We ran DFT (r2SCAN) on In incorporated on Al or Ga sites at the AlN/GaN(0001) heterojunction interface (0.71·10¹⁴ at./cm²) and found that its energy to transfer the dopant from the GaN interior to the interface is -0.20 eV, its energy to transfer the dopant from the AlN interior to the interface is -0.02 eV and its change in band lineup (AlN minus GaN) is -0.04 eV.